Computed values

Co₂NiAl in Fm-3m, uniaxial [111] strain of +1.6% | PBEsol | magnetization M: 0.60 Bohr magnetons per atom
Sr2FeO3H in Immm | HSE12s | magnetization M: 0.71 Bohr magnetons per atom
Ta₄NbFe in C2/m | r²SCAN | magnetization M: 0.09 Bohr magnetons per atom
Ti₃VRu₂Si₄ in Amm2, uniaxial [010] strain of +3% | PBEsol | magnetization M: 0.00 Bohr magnetons per atom
CuCrO₄ in Cmcm | PBEsol | magnetization M: 0.17 Bohr magnetons per atom
CoPd₂AuIn₂ in P-4m2 | PBEsol | magnetization M: 0.21 Bohr magnetons per atom
Mn3FeGe2F12 in C2 | r²SCAN | magnetization M: 1.06 Bohr magnetons per atom
Na₂InFeO₄ in P2/m | r²SCAN | magnetization M: 0.00 Bohr magnetons per atom
YMnFeGe₂ in I-4m2, +1.5% equibiaxial strain in (001) | PBEsol | magnetization M: 0.56 Bohr magnetons per atom
K₂RuF₆ in P-3m1 | rSCAN | magnetization M: 0.22 Bohr magnetons per atom
KOsF₆ in R-3 | vdW-DF-cx | magnetization M: 0.38 Bohr magnetons per atom
AlCo₃ in Pm-3m, +3% equibiaxial strain in (001) | LDA | magnetization M: 0.88 Bohr magnetons per atom
Fe₈Pt₆CoPd in P-1, external pressure of 5 GPa | HSE06 | magnetization M: 1.94 Bohr magnetons per atom
Cu₂Cr₃TaS₈ in R-3m, up-up-down spin configuration | LDA | magnetization M: 0.19 Bohr magnetons per atom
Ba3FeSn2O9 in P-3m1, +1.6% uniaxial strain along [11-20] | LAK | magnetization M: 0.27 Bohr magnetons per atom
MnTiF₆ in P-1, -3% equibiaxial strain in (010) | PBEsol | magnetization M: 0.00 Bohr magnetons per atom
SrMnF₆ in P312, using the CaMnF₆ cell parameters | WC | magnetization M: 0.38 Bohr magnetons per atom
Mg4CuO5 in Immm | MGGAC | magnetization M: 0.10 Bohr magnetons per atom
CsIrF₆ in R-3m, uniaxial strain ∥ [0001]: +1.5%, transverse dimensions constant | vdW-DF-C09 | magnetization M: 0.25 Bohr magnetons per atom
NpSi₃ in P4/mmm, +0.8% equibiaxial strain in (001) | HSE06 | magnetization M: 0.00 Bohr magnetons per atom
ZrCrSi₄C₆ in Pmm2, uniaxial strain ∥ [001]: -3%, transverse dimensions constant | SCAN | magnetization M: 0.16 Bohr magnetons per atom
Co3Ni in P-6m2 | WC | magnetization M: 1.38 Bohr magnetons per atom
MnCr₄Al in F-43m, using the WCr₄Al cell parameters | LDA | magnetization M: 0.23 Bohr magnetons per atom
Ni in Fm-3m, +1.5% biaxial strain in the (110) plane, other dimensions held | LDA (VWN) | magnetization M: 0.60 Bohr magnetons per atom; vs measured: unstrained Ni (Fm-3m): saturation moment per atom = 0.62 μB (0 K)